Calculated properties

When the reaction of adsorbed Al(CH3)3 with adsorbed MoO2F2 to form adsorbed Al(CH3)3F and MoO2F on Mo(110) is calculated with harmonic transition-state theory on rev-vdW-DF2 (remark: this method missed its lab check on barriers; only an estimate, as no saddle converged; further bonds break past the saddle), the log10 of the forward rate coefficient in s⁻¹ per surface site at 200 °C, for unit coverages of the reactants is 8.3, the log10 of the forward rate coefficient in s⁻¹ per surface site at 300 °C, for unit coverages of the reactants is 9.2, the log10 of the forward rate coefficient in s⁻¹ per surface site at 400 °C, for unit coverages of the reactants is 9.8 and the log10 of the reverse rate constant in s⁻¹ at 300 °C, per site at unit coverages is 7.4.

When HI* + O* → OH* + I* on the Si-terminated IrSi(011) surface (b < a < c) is calculated with harmonic transition-state theory on optB88-vdW//rev-vdW-DF2 (remark: the same calculation in rev-vdW-DF2 missed its lab check on barriers), the log10 of the forward rate coefficient in s⁻¹ per surface site at 200 °C, for unit coverages of the reactants is 11.3, the log10 of the forward rate coefficient in s⁻¹ per surface site at 300 °C, for unit coverages of the reactants is 11.5, the log10 of the forward rate coefficient in s⁻¹ per surface site at 400 °C, for unit coverages of the reactants is 11.7 and the log10 of the reverse rate constant in s⁻¹ at 300 °C, per site at unit coverages is -8.4.

We ran harmonic transition-state theory on r²SCAN+rVV10//rev-vdW-DF2 on the elementary step cyclo[C(C(CH)(CH3))CHCHC(CH2)CHCH]* + O* -> cyclo[C(C(C)(CH3))CHCHC(CH2)CHCH]* + OH* on the Ru(0001) surface (remark: the same calculation in rev-vdW-DF2 missed its lab check on barriers) and found that its log10 of the forward rate coefficient in s⁻¹ per surface site at 200 °C, for unit coverages of the reactants is -2.2, its log10 of the forward rate coefficient in s⁻¹ per surface site at 300 °C, for unit coverages of the reactants is 0.5, its log10 of the forward rate coefficient in s⁻¹ per surface site at 400 °C, for unit coverages of the reactants is 2.4 and its log10 of the reverse rate constant in s⁻¹ at 300 °C, per site at unit coverages is 4.1.

When the formation of Ti* and Cl* from TiCl* on a γ-TiAl(110) slab terminated by its Al layer is calculated with harmonic transition-state theory on rev-vdW-DF2 (remark: this method missed its lab check on barriers), the log10 k_fwd (s⁻¹) at 200 °C is 2.1, the log10 k_fwd (s⁻¹) at 300 °C is 3.9, the log10 k_fwd (s⁻¹) at 400 °C is 5.1 and the log10 of the reverse rate constant in s⁻¹ at 300 °C, per site at unit coverages is 11.9.

We ran harmonic transition-state theory on RPBE//rev-vdW-DF2 on the reaction Mo(N(CH3)2)(NH3)* → Mo(HN(CH3)2)(NH2)* on Mo/N-terminated β-Mo2N(001) and found that its log10 k_fwd (s⁻¹) at 200 °C is 3.4, its log10 k_fwd (s⁻¹) at 300 °C is 5.2, its log10 k_fwd (s⁻¹) at 400 °C is 6.6 and its lg(k_rev/s⁻¹) at 300 °C is 2.6.

We ran harmonic transition-state theory on rev-vdW-DF2 on the reaction P2* → 2 P* on Ru/Si-terminated CsCl-type RuSi(110) (remark: this method missed its lab check on barriers) and found that its log10 k_fwd (s⁻¹) at 200 °C is 8.0, its log10 k_fwd (s⁻¹) at 300 °C is 8.8, its log10 k_fwd (s⁻¹) at 400 °C is 9.4 and its log10 of the reverse rate constant in s⁻¹ at 300 °C, per site at unit coverages is 9.4.

We ran harmonic transition-state theory on RPBE//rev-vdW-DF2 on the reaction RhCl(CO)2* + B* → Rh(CO)2* + BCl* on the Rh(111) surface and found that its log10 of the forward rate coefficient in s⁻¹ per surface site at 200 °C, for unit coverages of the reactants is 10.6, its log10 of the forward rate coefficient in s⁻¹ per surface site at 300 °C, for unit coverages of the reactants is 10.9, its log10 of the forward rate coefficient in s⁻¹ per surface site at 400 °C, for unit coverages of the reactants is 11.2 and its log10 of the reverse rate constant in s⁻¹ at 300 °C, per site at unit coverages is 4.9.

When the elementary step CH3N* → CH2N* + H* at the Co/Si-terminated (100) surface of CoSi is calculated with harmonic transition-state theory on rev-vdW-DF2 (remark: this method missed its lab check on barriers), the log10 k_fwd (s⁻¹) at 200 °C is 6.8, the log10 k_fwd (s⁻¹) at 300 °C is 7.8, the log10 k_fwd (s⁻¹) at 400 °C is 8.5 and the log10 of the reverse rate constant in s⁻¹ at 300 °C, per site at unit coverages is 10.6.

When CH2C* → CH2* + C* on the Si-terminated (011) surface of MnP-type RhSi (b < a < c) is calculated with harmonic transition-state theory on RPBE//rev-vdW-DF2, the log10 k_fwd (s⁻¹) at 200 °C is -10.2, the log10 k_fwd (s⁻¹) at 300 °C is -6.0, the log10 k_fwd (s⁻¹) at 400 °C is -3.1 and the log10 of the reverse rate constant in s⁻¹ at 300 °C, per site at unit coverages is 2.8.

When the elementary step CH3OH* + * → CH3O* + H* on Al3Ti(110) with Al termination is calculated with harmonic transition-state theory on r²SCAN+rVV10//rev-vdW-DF2 (remark: the same calculation in rev-vdW-DF2 missed its lab check on barriers), the log10 k_fwd (s⁻¹) at 200 °C is 8.2, the log10 k_fwd (s⁻¹) at 300 °C is 9.1, the log10 k_fwd (s⁻¹) at 400 °C is 9.6, the log10 of the reverse rate constant in s⁻¹ at 300 °C, per site at unit coverages is 0.6 and the log10 of the reactive sticking probability at 300 °C is -0.7.

We ran harmonic transition-state theory on RPBE//rev-vdW-DF2 on SiH(CH3)3(a) → Si(CH3)3(a) + H(a) on the Cu(111) facet (remark: the reactant is unbound in this method, so this means little) and found that its log10 k_fwd (s⁻¹) at 200 °C is 6.9, its log10 k_fwd (s⁻¹) at 300 °C is 7.8 and its log10 k_fwd (s⁻¹) at 400 °C is 8.4.

When the elementary step NH2* → NH* + H* at the Ni/Si-terminated (111) surface of NiSi is calculated with harmonic transition-state theory on r²SCAN+rVV10//rev-vdW-DF2 (remark: the same calculation in rev-vdW-DF2 missed its lab check on barriers), the log10 k_fwd (s⁻¹) at 200 °C is 3.2, the log10 k_fwd (s⁻¹) at 300 °C is 4.6, the log10 k_fwd (s⁻¹) at 400 °C is 5.6 and the log10 of the reverse rate constant in s⁻¹ at 300 °C, per site at unit coverages is 2.6.